Simulation summary

With HSE, we obtain for C on Si's site next to P on Si's site in 4H-SiC (P63mc) (on the quasi-cubic site of Si and the quasi-cubic site of Si, net spin 0 μB at charge +1 and 1 μB at charge 0) (remark: one charge is never the lowest (negative U); such values missed their lab check) a relaxation energy in charge state +1, from the equilibrium geometry of charge state 0 of 1.25 eV, a Huang–Rhys factor on the q = +1 potential energy surface, starting from the q = 0 structure of 17, a ħω_eff, charge state q = +1, along the +1/0 configuration coordinate of 72 meV, a ħω_eff, charge state q = 0, along the +1/0 configuration coordinate of 45 meV and a luminescence band width at 0 K for capture of a hole by the defect with charge 0 of 0.39 eV. Calculations on a C atom (in C6H18HfN3; bonded to 3 H and N; one of 6 alike) of the adsorbed product of the step N-H* + Hf(NMe2)4 → N-Hf(NMe2)3* + HNMe2 on (111) face of TiN with NH filling all positions of the missing next nitrogen layer (surface coverage 1.08 nm⁻²) with RPBE ΔSCF on r2SCAN+rVV10 geometries (remark: not checked against measurements; an idealized termination; the product may have lower forms; the hole is probably overscreened in this small cell) yield a core-level C 1s binding-energy shift (relative to C bonded to 3 H and N in gaseous Hf(NMe2)4, a mean over 8 such atoms, after adding the adsorbate-free surface's work function) of -2.66 eV.